DFT results

| Formula | Symmetry | Case | Theory | Result |
|---|---|---|---|---|
| LiGdS2 | No. 166 | - | HSE06 hybrid DFT | highest Γ-point phonon frequency without LO–TO splitting (HSE06) 285 cm-1; HSE06 differential Raman cross section per unit volume of the most intense peak above 50 cm⁻¹ 342.5 10⁻⁹ per cm and steradian; sum of HSE06 scattering efficiencies of all Raman peaks above 50 cm⁻¹ excluding longitudinal optical phonons 611.9 10⁻⁹ per cm and steradian; fraction of the total integrated Raman intensity in the strongest peak (HSE06) 56 % |
| MgGeP2 | No. 122 | - | r2SCAN+rVV10 | phononic thermal conductivity κph parallel to the crystallographic a axis at 300 K from the BTE at the r2SCAN level 21.69 W/mK; lattice thermal conductivity along the b axis at 300 K (BTE, r2SCAN) 21.69 W/mK; κL along c at 300 K (r2SCAN-BTE) 24.81 W/mK; thermal-conductivity-weighted median phonon mean free path at 300 K from r2SCAN BTE calculations 186.2 nm; isotope-pure κph at T = 300 K, averaged over directions (BTE, r2SCAN) 23.92 W/mK; τ_4ph⁻¹/τ_tot⁻¹ for heat-carrying modes (r2SCAN-BTE, T = 300 K) 6.7 % |
| BaCa2Y6O12 | No. 174 | - | DD-RSH-CAM with spin-orbit coupling | calculated band gap 5.91 eV |
| BeRh2O4 | Pnma | (101) surface | r2SCAN meta-GGA | surface energy σ 2.05 J m-2 |